Mg substitution for Si at the (114)[1-10] symmetric tilt GB in C11b-type WSi2, solute swapped for a Si atom 0.2 Å from the plane of the boundary, one per 0.82 nm² of boundary area
functional: r2SCAN
remark: not checked against measurements
segregation energy from a substitutional site in bulk WSi2 (negative if bound): -0.02 eV

Co substituting for W at the tetragonal WSi2(110)/Ti-terminated TiN(111) coincidence interface, solute on an W site, 3.4 Å from the interface, 0.71 nm²/solute, 4:9 matched surface cells, rotated 0.2°, TiN strained by 1.2%/0.4%
functional: r2SCAN
remark: not checked against measurements; an idealized interface, with no sites tried inside the TiN
segregation energy from a substitutional site in bulk WSi2 (negative if bound): -0.14 eV

Co_W at the coincidence interface of tetragonal WSi2(110) with 3C-SiC(111) terminated by Si, solute on an W site, 1.3 Å from the interface, 0.71 nm²/solute, 4:9 matched surface cells, rotated 0.2°, SiC strained by -1.7%/-2.5%
functional: r2SCAN
remark: not checked against measurements; an idealized interface, with no sites tried inside the SiC
segregation energy from a substitutional site in bulk WSi2 (negative if bound): -1.68 eV